Calculated properties

monolayer Ga₂SSe₂ in the α-In₂Se₃ structure with atomic sequence S–Ga–Se–Ga–Se from bottom to top, polar form with its fourfold metal at the bottom, uniform polarization reversal at fixed lattice | HSE06 on r2SCAN+rVV10 geometries (remark: not checked against measurements; not at this method's own saddle) | energy barrier to reverse the polar form 76.75 meV per 5-atom cell
an α-In2Se3-type monolayer of GaInSe3 (Se-Ga-Se-In-Se from the bottom), the polar form is the one with its fourfold metal below, uniform polarization reversal at fixed lattice | r2SCAN+rVV10 (remark: not checked against measurements) | energy barrier to reverse the polar form 470.47 meV per 5-atom cell | ΔE_sw back from the reversed form 9.61 meV per 5-atom cell